DFT results

Task: estimate the DFT-r2SCAN result for wurtzite GaN alloyed with Mg and Nb at 8.33% and 4.17% of the cation sites, respectively (σ = 0, monodomain, single SQS configuration, Ga₄₂Mg₄Nb₂N₄₈) (remark: not checked against measurements).
Answer: piezoelectric tensor component e33 0.87 C/m², piezoelectric tensor component e31 -0.40 C/m², piezoelectric tensor component e15 -0.26 C/m² and substrate-clamped piezoelectric coefficient (e31,f) -0.64 C/m²

Task: estimate the ωB97X-D3(BJ) result for the gas-phase reaction RuCp2 + Si(OH)4 → Ru(OSi(OH)3)Cp + CpH (second reactant: a molecular model of a silanol, in a model with no Si-H; surface modeled: silica).
Answer: ΔS‡(298 K, 1 bar) relative to separated reactants on the singlet surface -156.6 J/(mol K) and ZPE contribution to ΔH‡ relative to the separated reactants on the singlet surface -9.9 kJ/mol

Task: estimate the ωB97M-V//ωB97X-D3(BJ) result for the gas-phase dissociation SnCl2(thf)⁺ → SnCl2⁺ + THF (thf: tetrahydrofuran) (remark: not checked against measurements).
Answer: reaction energy for dissociation at 0 K 2.30 eV

Q: What does r2SCAN+rVV10 give for MoO2Cl2 adsorbed on a full inhibitor layer of 3-hexyne (bound by hexyne → C6H9* + ½ H2; 3.4 per nm²) on W (110), bare (1.48 nm² of surface per supercell) (remark: not checked against measurements)?
A: The molecular adsorption energy (negative if bound) is -0.61 eV.

Task: estimate the HSE06 on r2SCAN geometries result for the extrinsic SF on (111) in aluminum arsenide (F4̄3m).
Answer: electron potential-energy step across the fault, towards the cation face 0.052 eV

Task: estimate the ωB97M-V//ωB97X-D3(BJ) result for gaseous InHI⁺ (cation of: hydridoiodoindium).
Answer: spin multiplicity of the lowest electronic state 1

Task: estimate the DFT-r2SCAN result for an O atom (bonded to 1 In and 2 Zn; 3.18 Å from the defect) at interstitial H (charge -1; as H on metal; nearest metals Zn at 1.7 Å, Ga at 1.8 Å, Ga at 3.0 Å, Zn at 3.3 Å and Ga at 3.3 Å) in amorphous InGaZnO4 (cooled at 3 K/ps) (remark: not checked against measurements; a learned potential made the glass; usually not the lowest form at this charge; includes a lasting rearrangement of the glass; without the cell's charged background, about 0.2 eV higher per unit of positive charge; with the core hole its sign may differ).
Answer: O 1s XPS binding energy shift (initial-state approximation) referenced to the mean of all O sites in the defect-free film -0.95 eV and initial-state ΔBE(O 1s) vs. the same atom without the defect -0.03 eV

Q: What does RPBE ΔSCF on r2SCAN+rVV10 geometries give for a surface Mo atom (bonded to 10 Mo, and to N of the adsorbate; 0.1 Å above the adsorbate-free surface's top heavy atom) beside intact adsorbed pyrrole on bare (110)-oriented molybdenum surface (adsorbate coverage of 0.89 per nm²) (remark: its lab check passed, but had no case like this)?
A: The Fermi-referenced Mo 3d5/2 XPS binding energy calibrated to a single measured peak is 227.88 eV and the Mo 3d5/2 binding energy shift relative to the substrate peak is -0.02 eV.

Task: estimate the HSE06 on r2SCAN geometries result for an O atom (bonded to 3 Ga; 2.66 Å from the defect) at an O vacancy (charge 0; the missing O was bonded to 3 Ga; nearest metals Ga at 1.5 Å, Ga at 1.7 Å, Ga at 2.6 Å, Ga at 3.4 Å and Zn at 3.4 Å) in a-InGaZnO (In:Ga:Zn = 1:2:1) (remark: such values missed their lab check; a learned potential made the glass).
Answer: ¹⁷O quadrupolar coupling constant C_Q 6.47 MHz

Q: What does rev-vdW-DF2 give for CH₄ adsorbed on the Al-terminated RuAl(100) surface (remark: this method missed its lab check)?
A: The adsorption energy E_ads (negative = bound) is -0.12 eV.

Q: What does ωB97M-V/C-PCM//B3LYP-D4 give for Si–O bond scission in aqueous Si(OH)F₂-OSiH₃, a molecular model of SiO₂, by H2O with the aid of NH₃ (extra explicit waters: 3, etchant: 1 M, mechanism: associative) (remark: this method missed its lab check)?
A: The Gibbs free energy of association of the separated reactants into the reactant complex at 25 °C is -1.2 kJ/mol, the G_rel of the Si–O bond-forming, H-transfer transition state TS1 (25 °C, zero at separated reactants) is 34.5 kJ/mol, the ΔG_IM relative to the sum of the isolated reactants (adduct intermediate, T = 25 °C) is -16.2 kJ/mol, the G_rel(TS2) at 25 °C (Si–O bond rupture, isolated reactants = 0) is 42.4 kJ/mol and the G(product complex) − G(separated reactants) at 25 °C is 12.1 kJ/mol.

Q: What does ωB97M-V//ωB97X-D3(BJ) give for the gas-phase dissociation SnH3(SiMe3)⁻ → SnH2(SiMe3)⁻ + H (remark: not checked against measurements; the ion is at best metastable)?
A: The reaction energy for dissociation at 0 K is 0.83 eV.